First-principles data

We ran MACE-MPA-0 (machine-learned potential) on Cd3Zn2S4Se (R3m) (-0.5% uniaxial strain along [11-20]) and found that its atomic volume is 24.4 Å³/atom. We ran hybrid DFT (HSE06) on PtAu2Cu (Cmmm) and found that its atomic volume is 15.7 Å³/atom. We ran HISS on ZrLiSi (No. 187) and found that its atomic volume is 15.8 Å³/atom. We ran DFT-PBEsol on Ga<sub>3</sub>SbNAs<sub>3</sub> (No. 38) and found that its atomic volume is 20.9 Å³/atom. We ran BEEF-vdW on BaMgCu<sub>2</sub>P<sub>2</sub> (No. 164) (+0.5% (11-20) biaxial strain) and found that its atomic volume is 19.3 Å³/atom. When Fr2YInI6 (Fm-3m) is calculated with DFT (r2SCAN), the atomic volume is 50.9 Å³/atom. We ran hybrid DFT (HSE06) on In4SnGeS2 (I-4) and found that its atomic volume is 29.5 Å³/atom. When TiSnPtTe<sub>6</sub> (No. 156) is calculated with optB88-vdW, the atomic volume is 28.9 Å³/atom. When SiAsS (P-1) (+1.2% uniaxial strain along [100]) is calculated with r2SCAN+D3(BJ), the atomic volume is 23.2 Å³/atom. When MnFeIrSn (No. 47) is calculated with DFT (r2SCAN), the atomic volume is 15.1 Å³/atom. When Cu<sub>4</sub>Fe<sub>2</sub>SiGeS<sub>8</sub> (No. 6) is calculated with HISS, the atomic volume is 18.7 Å³/atom. We ran MACE-MPA-0+D3(BJ) (machine-learned potential) on Ag₂ZnGeS₃Te (Cm) and found that its atomic volume is 22.9 Å³/atom.